| compound | space group | case | method | ΔE vs. the undeformed cell [meV atom⁻¹] | direction-averaged in-plane stress σ_ip (positive for tension) [GPa] |
|---|---|---|---|---|---|
| Zr5Al2C3 (zirconium aluminum carbide) | R-3m, no. 166 | -3% (0001) biaxial strain | SevenNet-l3i5 (machine-learned potential) | 26.70 | -9.095 |